{"formula": "4H-SiC", "sg": "P63mc", "case": "Sc on Si's site next to interstitial F, 4H polytype, charge -1, spin 1/2, on the quasi-cubic site of Si, about C1 symmetry, nucleus: F with 3 Si at 1.88 to 2.14 Å and 1 Sc at 2.11 Å, part of the defect, 2.21 Å from the atom with the most spin", "xc": "DD-PBE0 on HSE06 geometries", "remark": "this charge is never the stable one", "isotropic ¹⁹F hyperfine coupling constant [MHz]": 35.6, "anisotropic ¹⁹F hyperfine constant b (A∥ = a + 2b) [MHz]": 39.5, "atomic spin population (Voronoi partitioning) [electrons]": 0.022}
{"formula": "m-ZrO₂", "case": "nearest-neighbor Y_Zr–F_O pair, charge -1, spin 1/2, on the O site with 3 Zr at a mean 2.09 Å, about C1 symmetry, nucleus: F with 2 Zr at 2.18 to 2.24 Å, 1 Y at 2.24 Å and 1 O at 2.51 Å, part of the defect, 2.18 Å from the atom with the most spin", "xc": "r2SCAN on HSE06 geometries", "remark": "in a test radical the isotropic part was over 25% off the all-electron value", "isotropic ¹⁹F hyperfine coupling constant [MHz]": 11.1, "anisotropic ¹⁹F hyperfine constant b (A∥ = a + 2b) [MHz]": 6.97}
{"formula": "m-HfO₂", "case": "nearest-neighbor Y_Hf–F_O pair, charge -1, spin 1/2, on the O site with 3 Hf at a mean 2.08 Å, about C1 symmetry, nucleus: F with 2 Hf at 2.16 to 2.22 Å, 1 Y at 2.24 Å and 1 O at 2.47 Å, part of the defect, 2.16 Å from the atom with the most spin", "xc": "DD-PBE0 on HSE06 geometries", "isotropic ¹⁹F hyperfine coupling constant [MHz]": 12.6, "anisotropic ¹⁹F hyperfine constant b (A∥ = a + 2b) [MHz]": 6.08, "atomic spin population (Voronoi partitioning) [electrons]": 0.010}
{"formula": "argutite (GeO₂)", "case": "nearest-neighbor N_O–F_O pair, charge +1, spin 1/2, about C2v symmetry, nucleus: F with 3 Ge at 2.01 to 2.07 Å, part of the defect, 2.46 Å from the atom with the most spin", "xc": "PBEsol on HSE06 geometries", "remark": "in a test radical the isotropic part was over 25% off the all-electron value", "isotropic ¹⁹F hyperfine coupling constant [MHz]": -30.0, "anisotropic ¹⁹F hyperfine constant b (A∥ = a + 2b) [MHz]": 4.53}
{"formula": "diamond cubic Si", "sg": "Fd-3m", "case": "Te on Si's site next to interstitial F, charge 0, spin 1/2, about C3v symmetry, nucleus: F with 1 Si at 1.72 Å, part of the defect, 6.02 Å from the atom with the most spin", "xc": "HSE06", "remark": "the cell is far too small for this state; sensitive to the k-mesh; in a test radical the isotropic part was over 25% off the all-electron value", "isotropic ¹⁹F hyperfine coupling constant [MHz]": 26.5, "anisotropic ¹⁹F hyperfine constant b (A∥ = a + 2b) [MHz]": 1.65}